Computed values

HSE06 predicts that Cd_Ga in a sheet of BiSb₂GaSe₆ (on 1 of 4 sublattice sites) has a theoretical widest gap near the Fermi level of 0.981 eV and a theoretical gap between filled and empty levels of 0.000 eV. PET-MAD-S 1.6 (machine-learned potential) gives Ga_Pb (site 1 of 5) in Pb₅Sn₂S₅Se₂ [Cm] (on 1 of 15 sublattice sites) a substitution energy of 0.8 eV. SCAN+rVV10 predicts that the ZrPdAg(112̄0) surface [P6₃/mmc] (t_film = 9.4 Å) has a work function of 4.2 eV. HSEsol gives ZnInAsTe [R3m] a theoretical widest gap near the Fermi level of 0.965 eV and a theoretical gap between filled and empty levels of 0.965 eV. HSE12 gives thortveitite-type dicobalt diphosphate a magnetic moment of 0.5 μB per atom. HSE06 predicts that a neutral Bi interstitial in La5Rh2Bi [Fmmm] (32-atom cell, from the pure elements) (remark: doubtful: it includes the strain energy of another functional's geometry) has a formation energy of -1.0 eV. PBEsol gives Ni₂Nb₄S₈Te₃Se [P1] (remark: doubtful: it includes the strain energy of another functional's geometry) an energy of mixing from NiNb2S4Se2 and NiNb2S4Te2 in the C2/m structure of 0.078 meV/atom. optB86b-vdW gives a thin film exposing the (112̄0) face of ZnAlPS (~13 Å thick, indexed on the ordered crystal's axes, outermost P replaced by Sb) an electron affinity of 4.0 eV.